Relaxed structures from a DFT study of one impact of a neutral 75 eV Ar atom on bare Cu(111); incident along the normal, aimed at a point 0.1 Å from the middle of the widest gap between the top atoms, on a line that passes 1.36 Å from Cu at the top and 1.47 Å from Cu at the top

They can include metastable forms, forms that only their symmetry keeps from distorting, and reference structures, such as a clean host or a free molecule. Many lattices were held, and may come from another functional. Learned potentials proposed many of the starting structures, and made any amorphous part.

A slab after an impact (155 Cu atoms), relaxed in r2SCAN with the first 31 atoms held:
155
Lattice="13.0813 5.035 0 -10.9011 8.8113 0 0 0 22.2" pbc="T T F"
Cu 0.727 1.259 2
Cu -1.453 2.518 2
Cu 2.907 2.518 2
Cu -3.634 3.776 2
Cu 0.727 3.776 2
Cu 5.087 3.776 2
Cu 9.448 3.776 2
Cu -5.814 5.035 2
Cu -1.454 5.035 2
Cu 2.907 5.035 2
Cu 7.267 5.035 2
Cu 11.628 5.035 2
Cu -3.634 6.294 2
Cu 0.727 6.294 2
Cu 5.087 6.294 2
Cu 9.448 6.294 2
Cu -5.814 7.552 2
Cu -1.454 7.552 2
Cu 2.907 7.552 2
Cu 7.267 7.553 2
Cu -7.994 8.811 2
Cu -3.634 8.811 2
Cu 0.727 8.811 2
Cu 5.087 8.811 2
Cu -5.814 10.07 2
Cu -1.453 10.07 2
Cu 2.907 10.07 2
Cu -3.634 11.329 2
Cu 0.727 11.329 2
Cu 5.087 11.329 2
Cu 2.907 12.587 2
Cu -0.732 1.258 4.083
Cu -2.917 2.514 4.093
Cu 1.451 2.515 4.08
Cu 5.821 2.523 4.083
Cu -0.728 3.779 4.08
Cu 3.633 3.78 4.08
Cu 7.99 3.786 4.086
Cu -2.906 5.028 4.08
Cu 1.455 5.035 4.079
Cu 5.81 5.037 4.09
Cu 10.174 5.033 4.087
Cu -5.082 6.298 4.08
Cu -0.735 6.296 4.08
Cu 3.633 6.302 4.081
Cu 7.994 6.299 4.109
Cu -7.265 7.546 4.081
Cu 1.45 7.545 4.08
Cu 5.822 7.548 4.099
Cu -2.908 7.553 4.079
Cu -9.449 8.81 4.082
Cu -5.094 8.814 4.081
Cu -0.724 8.816 4.08
Cu 3.633 8.81 4.079
Cu 7.988 8.815 4.102
Cu -7.268 10.076 4.08
Cu -2.908 10.066 4.08
Cu 1.454 10.067 4.08
Cu 5.813 10.061 4.085
Cu -0.738 11.327 4.082
Cu 3.633 11.329 4.083
Cu 1.451 12.579 4.083
Cu 2.176 1.257 6.156
Cu -0.005 2.517 6.156
Cu 4.353 2.52 6.157
Cu -2.19 3.78 6.159
Cu 2.177 3.783 6.156
Cu 6.54 3.785 6.169
Cu -4.362 5.039 6.16
Cu -0.004 5.03 6.155
Cu 4.363 5.038 6.161
Cu 8.713 5.032 6.179
Cu -6.544 6.294 6.158
Cu -2.179 6.299 6.156
Cu 2.17 6.295 6.156
Cu 6.538 6.302 6.199
Cu 10.895 6.291 6.166
Cu -8.724 7.546 6.16
Cu 4.355 7.544 6.163
Cu -4.362 7.553 6.156
Cu -0.004 7.553 6.155
Cu 8.721 7.55 6.196
Cu -6.54 8.815 6.156
Cu -2.192 8.813 6.156
Cu 2.179 8.814 6.155
Cu 6.544 8.808 6.19
Cu -4.365 10.082 6.158
Cu -0.003 10.063 6.157
Cu 4.366 10.061 6.157
Cu -2.18 11.331 6.159
Cu 2.176 11.326 6.16
Cu -0.006 12.585 6.159
Cu 2.177 13.843 6.16
Cu 0.715 1.251 8.229
Cu -1.462 2.51 8.232
Cu 2.894 2.516 8.232
Cu -3.636 3.782 8.245
Cu 0.71 3.777 8.231
Cu 5.081 3.788 8.238
Cu 9.437 3.763 8.243
Cu -5.811 5.032 8.241
Cu -1.463 5.034 8.233
Cu 2.897 5.027 8.232
Cu 11.608 5.025 8.236
Cu -3.645 6.297 8.233
Cu 0.722 6.298 8.23
Cu -1.458 7.546 8.23
Cu 2.903 7.546 8.233
Cu -5.821 7.558 8.231
Cu -8.004 8.807 8.232
Cu -3.636 8.816 8.231
Cu 0.716 8.808 8.231
Cu 5.081 8.808 8.243
Cu -5.826 10.077 8.232
Cu -1.459 10.066 8.232
Cu 2.901 10.054 8.232
Cu -3.644 11.329 8.241
Cu 0.725 11.328 8.236
Cu 5.082 11.32 8.232
Cu 2.9 12.58 8.234
Cu 7.27 5.034 8.276
Cu 5.078 6.294 8.257
Cu 9.434 6.293 8.263
Cu 7.257 7.546 8.297
Cu -0.74 1.245 10.308
Cu -2.923 2.505 10.317
Cu 1.441 2.506 10.303
Cu 5.807 2.509 10.312
Cu -0.741 3.763 10.308
Cu 3.621 3.759 10.31
Cu -2.913 5.025 10.318
Cu 1.433 5.021 10.309
Cu 5.799 5.022 10.347
Cu 10.168 5.025 10.325
Cu -5.096 6.29 10.311
Cu -0.742 6.289 10.309
Cu 3.617 6.271 10.316
Cu -7.277 7.537 10.308
Cu -2.919 7.543 10.308
Cu 1.445 7.536 10.31
Cu -9.468 8.799 10.308
Cu -5.099 8.807 10.309
Cu -0.733 8.803 10.309
Cu 3.622 8.793 10.315
Cu 7.983 8.811 10.34
Cu 5.803 10.049 10.314
Cu -7.28 10.051 10.309
Cu -2.911 10.056 10.312
Cu 1.443 10.054 10.31
Cu -0.741 11.319 10.314
Cu 3.625 11.316 10.31
Cu 1.443 12.565 10.319
Cu 7.985 3.768 10.353
Cu 7.981 6.281 10.384
Cu 5.799 7.535 10.37
